Formula, Symmetry, Case, Method, Remark, Midgap formation energy [eV], Ground-state defect charge for E_F − E_V = E_g/2 [e]
BiSbTe3, P2/m, "Re on Bi's site, an ordered alloy, with the pure elements as reservoirs", rev-vdW-DF2 with HSE06 band edges, an unsure finite-size correction; not checked against measurements, 2.44, 1